Calculated properties

FeIr3 (Imm2) | r²SCAN+SOC | orbital moment μ_L of Fe for b-axis magnetisation 0.106 μB | Fe orbital magnetic moment (spin quantization axis along c) 0.091 μB
CrTiV (I4mm) | r²SCAN+SOC | Cr orbital magnetic moment (spin quantization axis along c) -0.010 μB | orbital moment μ_L of Cr for spins parallel to the a axis -0.010 μB
Ni2Pt7 (P-31m) | r²SCAN+SOC | Ni orbital magnetic moment (spin quantization axis along c) 0.029 μB | μ_orb of Ni (spins ∥ [1 −1 0]) 0.011 μB
FeIn4Ir5 (P4/mmm) | r²SCAN+SOC | Fe orbital magnetic moment (spin quantization axis along c) 0.098 μB | μ_orb of Fe (spins ∥ [110]) 0.075 μB
F6FeK3 (Fm-3m) | r²SCAN+SOC | μ_orb of Fe (spins ∥ [1 1 −1]) 0.011 μB | μ_orb of Fe (spins ∥ [1 −1 0]) 0.011 μB
La6MnSb2 (P-62m) | r²SCAN+SOC | Mn orbital magnetic moment (spin quantization axis along c) -0.012 μB
Al5CrIr (P4/mmm) | r²SCAN+SOC | Cr orbital magnetic moment (spin quantization axis along c) 0.015 μB | Ir orbital magnetic moment (spin quantization axis along c) 0.015 μB | orbital moment μ_L of Cr for spins parallel to the a axis 0.010 μB | orbital moment μ_L of Ir for spins parallel to the a axis 0.005 μB
CoPt5 (Cmmm) | r²SCAN+SOC | Co orbital magnetic moment (spin quantization axis along c) 0.039 μB | orbital moment μ_L of Co for spins parallel to the a axis 0.054 μB
Au4ScV (P4/mmm) | r²SCAN+SOC | V orbital magnetic moment (spin quantization axis along c) 0.026 μB
Co6FeZn (P-6m2) | r²SCAN+SOC | Fe orbital magnetic moment (spin quantization axis along c) 0.067 μB | Zn orbital magnetic moment (spin quantization axis along c) -0.002 μB | orbital moment μ_L of Fe for spins parallel to the a axis 0.067 μB | orbital moment μ_L of Zn for spins parallel to the a axis -0.002 μB
CoGaSc (P6_3/mmc) | r²SCAN+SOC | Ga orbital magnetic moment (spin quantization axis along c) 0.001 μB | μ_orb of Sc (spins ∥ [120]) -0.007 μB | μ_orb of Ga (spins ∥ [120]) 0.002 μB
CrHf2Ir (P4/mmm) | r²SCAN+SOC | Hf orbital magnetic moment (spin quantization axis along c) -0.037 μB | Ir orbital magnetic moment (spin quantization axis along c) 0.015 μB | orbital moment μ_L of Hf for spins parallel to the a axis -0.023 μB
FeMn3 (I4/mmm) | r²SCAN+SOC | Fe orbital magnetic moment (spin quantization axis along c) 0.032 μB | orbital moment μ_L of Fe for spins parallel to the a axis 0.047 μB
LaFe2Al9 (P6/mmm) | r²SCAN+SOC | La orbital magnetic moment (spin quantization axis along c) -0.009 μB | Fe orbital magnetic moment (spin quantization axis along c) 0.017 μB | orbital moment μ_L of La for spins parallel to the a axis -0.007 μB | orbital moment μ_L of Fe for spins parallel to the a axis 0.028 μB
FePt4 (I4/m) | r²SCAN+SOC | Fe orbital magnetic moment (spin quantization axis along c) 0.067 μB | Pt orbital magnetic moment (spin quantization axis along c) 0.080 μB | orbital moment μ_L of Fe for spins parallel to the a axis 0.068 μB | orbital moment μ_L of Pt for spins parallel to the a axis 0.079 μB
Ag3MnS8Sc3 (R-3m) | r²SCAN+SOC | Mn orbital magnetic moment (spin quantization axis along c) 0.003 μB | orbital moment μ_L of Mn for spins parallel to the a axis 0.003 μB